DFT results

compound, symmetry, case, method, remark, result
ZnHfF6, "Fm-3m, no. 225", -, r2SCAN, -, E_form -3.50 eV/atom
(CNCl)(CCl4), "P21/m, no. 11", -, r²SCAN+D4, -, volume 24.6 Å3/atom
TiVCl6, "R-3, no. 148", -, PBE, -, maximum magnetic moment on an individual atom 2.06 μB; saturation magnetisation μ_0M_s 0.19 T; absolute spin polarisation at the Fermi level 100 %; E(lowest non-FM order) − E(FM) 38.5 meV per magnetic atom
ordered Ba0.25Ca0.75Se, "P63/mmc, no. 194", -, PBE, -, calculated E_gap 1.89 eV
RbTl3Br4, P3m1, -, r2SCAN, -, E_form -1.19 eV/atom
GdPt9, Cmmm, -, PBE, -, calculated E_gap 0.00 eV
Cs2AgSbI6, P-3m1, -, HSE06 under pressure (with r²SCAN+rVV10's cells and pressures), -, dE_g/d(ln V) (HSE06) 2.98 eV; dE_g/d ln V of the lowest direct gap (HSE06) 2.85 eV
LuGaF6, Fm-3m, -, r2SCAN, -, volume 16.1 Å3/atom
K4Ta3NbO12, R-3m, compare: mixture, PBEsol, -, electronic band gap from the PBE functional revised for solids (PBEsol) 3.37 eV
TiFeNiPt, "P4/mmm, no. 123", -, LDA, the magnetic order is undecided, maximum magnetic moment on an individual atom 1.14 μB; saturation magnetisation μ_0M_s 0.28 T; absolute spin polarisation at the Fermi level 23 %; E(lowest non-FM order) − E(FM) 2 meV per magnetic atom
K2BaCrCl6, "P-1, no. 2", -, r²SCAN+rVV10, -, volume 27.6 Å3/atom
Ba2Mn4SbP3, "P4mm, no. 99", -, HSE06, -, HSE06 band gap 0.60 eV